Calculations on an O atom (bonded to 2 In and 1 Ga; 3.05 Å from the defect) at interstitial H (charge +1; as a hydroxyl; nearest metals In at 2.6 Å, In at 2.7 Å, In at 2.8 Å, Ga at 2.8 Å and Zn at 2.9 Å) in amorphous InGaZnO4 generated with a cooling rate of 270 K/ps with HSE06 on r2SCAN geometries (remark: such values missed their lab check; a learned potential made the glass; includes a lasting rearrangement of the glass) yield a ¹⁷O QCC (C_Q) of 5.52 MHz.